Computed values

According to r2SCAN+rVV10, Be2 S3 Zn1 in No. 139 has a density ρ of 2.87 g/cm3, an energy above the lowest-energy combination of other phases of 261 meV per atom and a cohesive energy Ec of 4.00 eV per atom.

At the r2SCAN meta-GGA level, K3 Sb2 Tm1 in No. 72 shows a density ρ of 3.49 g/cm3 and an energy above the lowest-energy combination of other phases of -8 meV per atom.

At the r2SCAN+rVV10 level, Be1 Rb1 Sb1 in No. 62 shows a density ρ of 3.88 g/cm3, an energy above the lowest-energy combination of other phases of 29 meV per atom and a cohesive energy Ec of 2.85 eV per atom.

According to r2SCAN meta-GGA, Ca2 O1 Te1 in No. 63 has a density ρ of 3.87 g/cm3 and a cohesive energy Ec of 4.78 eV per atom.